Calculated properties

| Crystal | System | Functional | Remark | Smallest distance between two carbon atoms [angstrom] | Shortest C–Ta distance [angstrom] | Shortest C–Ru distance [angstrom] | Smallest distance between two tantalum atoms [angstrom] | Shortest Ta–Ru distance [angstrom] | Smallest distance between two ruthenium atoms [angstrom] |
|---|---|---|---|---|---|---|---|---|---|
| amorphous Ru54Ta36C10 | melt-quenched | GGA-PBEsol | a learned potential made the glass | 2.85 | 2.08 | 1.94 | 2.64 | 2.36 | 2.38 |